Calculated properties

According to r2SCAN+rVV10, a surface Ta atom (bonded to 5 N, and to O of the adsorbate; 0.6 Å below the adsorbate-free surface's top heavy atom; one of 3 alike) beside intact adsorbed Si(OEt)4 on bare cubic TaN(100), distorted (coverage 0.65 per nm²) (remark: the thin slab distorts; the surface is metastable, as it has a lower form) has a shortest Ta–N bond length of 2.18 Å, a d_max(Ta–N) of 2.31 Å and a d(Ta–O_ads) of 2.20 Å.
At the r2SCAN on HSE06 geometries level, the Mg_Si–C_N center in beta-trisilicon tetranitride (charge 0, spin 1/2, on the N site with 3 Si at a mean 1.73 Å, about C1 symmetry, nucleus: Si with 3 N at 1.71 to 1.73 Å and 1 C at 1.91 Å, 1.91 Å from the atom with the most spin, the lower in isotropic coupling's size of 2 such) shows a Voronoi atomic spin population ρ of 0.003 electrons.
At the r2SCAN level, Cl_i in a-InGaZnO4 (quench rate 3 K/ps) (where at net charge -1 it sits as a chloride ion forming 2.47 Å, 2.59 Å and 2.83 Å Cl–Zn bonds, electron chemical potential at the CBM, referred to (1/2)Cl2) (remark: a learned potential made the glass; not checked against measurements; one site in one model; includes a lasting rearrangement of the glass) shows a defect formation energy, q = -1 of -0.90 eV.
At the r2SCAN level, an O atom (bonded to 4 In; 3.24 Å from the defect) at an O vacancy (charge +2; the missing O was bonded to 2 In and 2 Zn; nearest metals Zn at 2.4 Å, In at 2.5 Å, Zn at 2.7 Å, In at 2.8 Å and Zn at 2.9 Å) in amorphous oxide of In and Zn in the atomic ratio 1:1 (remark: such values missed their lab check; a learned potential made the glass) shows a ¹⁷O QCC (C_Q) of -1.73 MHz and a η (EFG) of 0.59.
At the HSE06-D3(BJ) on r2SCAN+rVV10 geometries level, a two-layer HfSSe on SnS2 heterostructure in the AbC BaC stacking, with S-Hf-Se sequence from the bottom in the top layer (bottom-up stacking notation, uppercase anions, strained into a commensurate 1×1 cell) (remark: not checked against measurements; sensitive to the layer spacing, which this method didn't relax) shows an E − E(AbC AcB) of -14.55 meV per unit cell.
At the HSE06 level, interstitial Ni in 1T-HfS2 in P-3m1 (remark: a lower state may be missing; a further charge may be stable; this method missed its lab check) shows a most positive thermodynamically stable charge state of 2 e and a minimum stable charge state of 0.00 e.
According to r2SCAN, the H_i–Cd_In center in indium monophosphide (charge state 0) (remark: such values missed their lab check, which had only other elements; one k-point can split like atoms by about 0.3 eV) has an initial-state P 2p BE shift vs. pristine bulk (one atom, 2.5 Å from defect center) of 0.39 eV, a ΔE_B(P 2p) relative to the perfect crystal (initial state, mean of 3 atoms 2.8 Å from the defect centre) of -0.17 eV, a ΔE_B(In 3d) relative to the perfect crystal (initial state, mean of 3 atoms 3.9 Å from the defect centre) of 0.07 eV, a ΔE_B(In 3d) relative to the perfect crystal (initial state, mean of 4 atoms 4.2 Å from the defect centre) of -0.04 eV and a ΔE_B(In 3d) relative to the perfect crystal (initial state, mean of 3 atoms 4.6 Å from the defect centre) of -0.06 eV.
At the r2SCAN level, the H_i–As_Ge center in germanium (at the measured lattice, charge 0, C3v symmetry, atom: the defect's H, with 1 Ge as neighbours) (remark: the cell may be too small) shows an Einstein frequency along the stiffest axis (all other atoms fixed) of 1761 cm⁻¹, an Einstein wavenumber along the intermediate principal axis (all other atoms fixed) of 761 cm⁻¹ and an Einstein wavenumber along the softest principal axis (all other atoms fixed) of 759 cm⁻¹.
According to HSE06, O interstitial close to the Si(110)/SiO2 interface (0.5 Å into the Si from interface 2, bonded to 2 Si at charge 0, Fermi level at the VBM of Si, against O2 molecules) (remark: one site in one model; not checked against measurements) has a formation energy (q = 0) of -3.16 eV.
According to r2SCAN on HSE06 geometries, the Sc_Al–Li_Al center in aluminium nitride (charge 0, spin 1, about Cs symmetry, nucleus: Li with 4 N at 1.91 to 2.16 Å, part of the defect, 2.15 Å from the atom with the most spin) has an a_iso(⁷Li) of -7.91 MHz, an anisotropic ⁷Li hyperfine constant b (A∥ = a + 2b) of -1.39 MHz, a nuclear quadrupole coupling constant of lithium-7 of 0.32 MHz and a Voronoi atomic spin population ρ of 0.060 electrons.
At the r2SCAN+rVV10 level, a tetragonal P4mm BaTiO3(001) slab between two VN(001) contacts held at the same potential (16 cation planes thick, ending in TiO2 below and BaO above, rock-salt VN strained to fit the film, abrupt single-domain model, polarized away from the top interface, planes counted from the interface that the polarization points away from) (remark: not checked against measurements) shows an out-of-plane polar offset Δz(cation–anion) at cation plane 7 of 0.14 Å, an out-of-plane polar offset Δz(cation–anion) at cation plane 8 of 0.16 Å, an out-of-plane polar offset Δz(cation–anion) at cation plane 9 of 0.13 Å, an out-of-plane polar offset Δz(cation–anion) at cation plane 10 of 0.14 Å, an out-of-plane polar offset Δz(cation–anion) at cation plane 11 of 0.12 Å and an out-of-plane polar offset Δz(cation–anion) at cation plane 12 of 0.13 Å.
At the r2SCAN+rVV10 level, interstitial Cl inside the layer in free-standing monolayer ZrNCl (β) (remark: the same atoms are lower as another defect; not checked against measurements) shows a binding energy of the free neutral atom to the sheet (positive if bound) of -3.19 eV.